Computed values

| Formula | Symmetry | Method | Average volume per atom [Å^3/atom] |
|---|---|---|---|
| monoclinic Eu₂SiO₃S | C2/m, No. 12 | r2SCAN+rVV10 | 15.5 |
| orthorhombic LiTcO₄ | Cmcm, No. 63 | DFT (PBE) | 14.4 |
| rhombohedral CaEu₄N₃ | R3m, No. 160 | DFT (r2SCAN) | 22.5 |
| orthorhombic Li₃CuS₂ | Ibam, No. 72 | r2SCAN+rVV10 | 15.8 |